Calculated properties

harmonic transition-state theory on optB88-vdW//rev-vdW-DF2 gives *AlBr₂ → *AlBr + *Br over W(110) (remark: the same calculation in rev-vdW-DF2 missed its lab check on barriers; a bond is so stretched that an adsorbate may be little more than its pieces) a base-10 logarithm of the forward reaction rate constant in s⁻¹ at 200 °C of 12.3, a base-10 logarithm of the forward reaction rate constant in s⁻¹ at 300 °C of 12.3 and a base-10 logarithm of the forward reaction rate constant in s⁻¹ at 400 °C of 12.4.
r²SCAN ΔSCF on r²SCAN+rVV10 geometries gives a C atom (in C4H12NSi; bonded to 3 H and C; one of 2 alike) of reacted SiH2(NEt2)2 (split into C4H12NSi (on Si) and C4H10N (on Si)) on adsorbate-free Si(100) with buckled Si-Si dimers in a p(2×2) arrangement (0.42 nm⁻² coverage) (remark: not checked against measurements; other products may be lower) a C 1s core-level shift (CLS) relative to C bonded to 3 H and C in gas-phase SiH2(NEt2)2 of 0.02 eV, an initial-state part of the C 1s shift (relative to C bonded to 3 H and C in gaseous SiH2(NEt2)2) of 1.57 eV and a final-state (screening) part of the C 1s shift (relative to C bonded to 3 H and C in gaseous SiH2(NEt2)2) of -1.55 eV.
r²SCAN molecular dynamics predicts that the recoil ejection of Ga(OH) from the surface of GaN(101̄0):OH,H (OH on each top Ga, H on each top N) (Ga(OH) launched as a whole with 12.06 eV along the outward normal, its Ga having 3 bonds to surface N and lying 2.15 Å below the outermost atom, 0.99 nm² surface cell, T = 0 K, single trajectory) has a potential energy change at 10.3 fs of 1.25 eV, a potential energy change at 20.8 fs of 3.47 eV, a potential energy change at 34.3 fs of 6.09 eV, a potential energy change at 50.8 fs of 7.61 eV, a potential energy change at 73.3 fs of 9.00 eV and a potential energy change at 103.3 fs of 8.60 eV.
binary-encounter-Bethe (BEB) theory on G0W0 levels//ωB97X-D3(BJ) predicts that gaseous GeH3(NEt2) (name: (diethylamino)germane) (remark: not checked against measurements) has a total ionization cross section at an incident electron energy of 70 eV of 19.0 Å², a total ionization cross section at an incident electron energy of 100 eV of 18.3 Å², a total ionization cross section at an incident electron energy of 200 eV of 14.2 Å², a total ionization cross section at an incident electron energy of 500 eV of 8.19 Å² and a total ionization cross section at an incident electron energy of 1000 eV of 4.92 Å².
GGA-PBEsol gives the band of the O-H stretch of hydrogen-bonded OH bonded to Ga and In (one mode per cell) at the reacting site before the step O-MoO2Cl* + H2O → O-MoO2(OH)* + HCl (earlier: MoO2Cl2 binds at O-H and loses Cl as HCl) on amorphous InGaZnO4 with 6.9 OH per nm² (1.2 nm² cell) (remark: one small patch, and a learned potential made the glass) a mean length of the bonds involved in the stretch of 1.003 angstrom.
LDA predicts that AbA BcB-stacked Janus bilayer WSSe (S-W-Se/Se-W-S) (biaxial strain ε = -2%, site order: bottom to top, uppercase = anion) (remark: not checked against measurements) has an absolute VBM position (referenced to the vacuum above) of -5.970 eV and an E_C − E_vac,top of -4.539 eV.
r²SCAN on r²SCAN+rVV10 geometries gives a surface O atom (bonded to H and Si, and to V of the adsorbate; 0.2 Å below the adsorbate-free surface's top heavy atom) beside the adsorbed product of the step O-VOCl2* + H → O-VOCl* + HCl (earlier: VOCl3 binds at O-H and loses Cl as HCl) on α-cristobalite SiO₂(101) slab with single (Q3) silanols at a coverage of 4.9 nm⁻² (0.61 nm⁻² coverage) (remark: the product may have lower forms) an atoms-in-molecules (AIM) charge on O in the ground state of -1.44 e and a Bader charge on O in the core-hole state, including the charge of the hole of -0.89 e.
r²SCAN+rVV10 gives an unsupported (001) nanosheet comprising 6 cationic layers of antipolar Pbca-ZrO₂ (2 oxygen per 53 Å² of each face exchanged for 2 fluorine apiece, indices for lattice parameters 10.1, 5.3 and 5.1 Å) (remark: not checked against measurements) a surface stress f_xx (x along the 5.26 Å cell edge, tensile > 0) of -0.21 N/m, a surface stress in the in-plane direction orthogonal to the 5.26 Å edge of the surface cell (positive values tensile) of 0.73 N/m and an absolute shear surface stress along the 5.26 Å lattice vector of 0.02 N/m.
HSE gives oxygen vacancy near the a-La₂O₃/a-SiO₂ interface (6.1 Å from interface 1 in a-La₂O₃, coordinated by 4 La) (remark: one site in one model; the glass itself may hold the carrier; includes a wider rearrangement of the stack; not converged with the cell's size; this method missed its lab check) a +1/0 CTL referenced to the VBM of amorphous La₂O₃ of 3.94 eV, a trap depth below the conduction band of amorphous La₂O₃, +1/0 transition of 0.78 eV, a +1/0 CTL referenced to the VBM of amorphous SiO₂ of 6.10 eV and a trap depth below the conduction band of amorphous SiO₂, +1/0 transition of 1.37 eV.
r²SCAN gives sulfur at the oxygen position neighboring tin at the hafnium position in monoclinic HfO₂ (charge +4, at a 3-fold site of O, C1 symmetry, local vibrational mode: the highest of 2, mainly a stretch of O-S) (remark: its lab check passed, but had no case like this) a harmonic frequency ω of 983 cm⁻¹, a harmonic wavenumber ω for the ³⁴S-labeled defect (³⁴S replacing its own ³²S) of 974 cm⁻¹ and a harmonic vibrational frequency with ¹⁸O substituted for ¹⁶O at an O site 1.54 Å from the defect S atom of 946 cm⁻¹.
HSE06//r²SCAN+rVV10 predicts that diamond(111), with one H on each top C atom, after adsorbing 4.6 H per nm² (surface unit cell of 0.88 nm²) (remark: a rebuilt layer, which a real surface needn't reach; r2SCAN+rVV10 missed its lab check on level shifts) has a shift of the vacuum level from the unmodified surface, relative to the potential deep in the slab of 0.02 eV.
r²SCAN-D4//ωB97X-D3(BJ) gives the gas-phase dissociative ionization e⁻ + MgCp(SiH3) → Mg(SiH3)⁺ + Cp + 2 e⁻ (remark: not checked against measurements) a minimum energy thermochemically required for the reaction at 0 K of 10.11 eV.